When Al2BN3 (space group P3m1) (at p = 6 GPa) is calculated with PET-OMat-S (machine-learned potential), the volume is 8.9 Å³ per atom.
We ran PET-OMat-S (machine-learned potential) on VNb3Ti2N6 (space group Cm) (remark: without LO-TO splitting) and found that its highest zone-center phonon is 640 cm⁻¹.
We ran rSCAN on ordered Hf0.75Zr0.25N (space group R-3m) (biaxial ε∥ = +3%, (10-10) plane) and found that its density of states within about 0.2 eV of the Fermi level is 0.293 states/eV per atom.
When ZrSeTe (space group P3m1) is calculated with r2SCAN+rVV10, the density of states within about 0.2 eV of the Fermi level is 0.188 states/eV per atom and the mean Fermi velocity is 4.030 10⁵ m/s.